La$_{3}$Sb (Pm-3m) / PBE / D$_{calc}$: 7.12 g/cm³ / energy relative to competing phases: 57 meV per atom / cohesive energy per atom: 4.47 eV/atom / density of states at the Fermi level: 1.22 per eV per atom
KScO$_{2}$ (R-3m) / r2SCAN / D$_{calc}$: 3.53 g/cm³ / energy relative to competing phases: -108 meV per atom / cohesive energy per atom: 5.66 eV/atom; vs measured: density 3.46 g/cm³ (α-NaFeO2 type, powder)
PtGaSi (R-3m) / r2SCAN / D$_{calc}$: 9.77 g/cm³ / energy relative to competing phases: -5 meV per atom / cohesive energy per atom: 4.96 eV/atom / density of states at the Fermi level: 0.34 per eV per atom
Ni$_{3}$Al$_{2}$Si (Cmcm) / r2SCAN / D$_{calc}$: 6.30 g/cm³ / energy relative to competing phases: 22 meV per atom / cohesive energy per atom: 4.89 eV/atom / density of states at the Fermi level: 0.30 per eV per atom
strontium zinc oxide (SrZnO$_{2}$) (Pnma) / r2SCAN / D$_{calc}$: 5.58 g/cm³ / energy relative to competing phases: -13 meV per atom / cohesive energy per atom: 4.54 eV/atom
BaPdPb (Pnma) / r2SCAN / D$_{calc}$: 8.86 g/cm³ / cohesive energy per atom: 3.65 eV/atom / density of states at the Fermi level: 0.28 per eV per atom
copper aluminum ditelluride (CuAlTe$_{2}$) (P-42m) / r²SCAN+D4 / D$_{calc}$: 5.39 g/cm³; vs measured: CuAlTe2 (chalcopyrite, I-42d): density 5.5 g/cm³
rock-salt ThN (Fm-3m) / PBE / D$_{calc}$: 11.80 g/cm³ / energy relative to competing phases: -156 meV per atom / cohesive energy per atom: 7.33 eV/atom / density of states at the Fermi level: 0.54 per eV per atom; vs measured: density 11.9 g/cm³, cohesive energy 1426 kJ/mol (heats of formation)
Ba$_{2}$CaCrO$_{6}$ (Fm-3m) / r2SCAN / D$_{calc}$: 5.56 g/cm³ / energy relative to competing phases: 98 meV per atom / cohesive energy per atom: 5.32 eV/atom
Rb$_{2}$Si$_{3}$B$_{2}$O$_{10}$ (I2$_{1}$2$_{1}$2$_{1}$) / r2SCAN / D$_{calc}$: 3.26 g/cm³ / energy relative to competing phases: 22 meV per atom / cohesive energy per atom: 6.10 eV/atom
SrCa$_{2}$N$_{2}$ (P-3m1) / r2SCAN / D$_{calc}$: 3.52 g/cm³ / energy relative to competing phases: 37 meV per atom / cohesive energy per atom: 3.93 eV/atom
KAcSiSe4 (P21) / r²SCAN+rVV10 / D$_{calc}$: 4.89 g/cm³ / energy relative to competing phases: -45 meV per atom / cohesive energy per atom: 4.43 eV/atom